DFT results

| formula | case | method | remark | anharmonic frequency (Morse estimate) [1/cm] |
|---|---|---|---|---|
| α-cristobalite SiO2(101) with a single-silanol density of 4.9 nm⁻² | band of the O-H stretch of hydrogen-bonded OH bonded to Si (one mode per cell) at the reacting site after the step O-HfCl3* + iPrOH → O-HfCl2(OiPr)* + HCl (earlier: HfCl4 binds at O-H and loses Cl as HCl), 1.6 nm² cell | r2SCAN+rVV10 | such values missed their lab check in r2SCAN+rVV10; the product may have lower forms; rough for a hydrogen-bonded group | 3337 |
| NH2/NH-terminated β-Si3N4(10-10) (4.5 NH2 nm⁻², 4.5 NH nm⁻²) | band of the free N-H stretch of hydrogen-bonded NH2 bonded to Hf and Si (one mode per cell) at the reacting site after the step N-H* + Hf(NMe2)4 → N-Hf(NMe2)3* + HNMe2, 1.3 nm² cell | r2SCAN+rVV10 | such values missed their lab check in r2SCAN+rVV10; the product may have lower forms; rough for a hydrogen-bonded group | 3298 |